DFT results

Calculations on a one-layer CuInP2Se6 sheet adopting the CuInP2S6 structure (at +2% biaxial strain, in a form with the mobile ion in the middle plane, moved towards the phosphorus, on the polar form's lattice) with DFT-r2SCAN (remark: not checked against measurements) yield an energy relative to the polar form of 188.06 meV per 10-atom cell.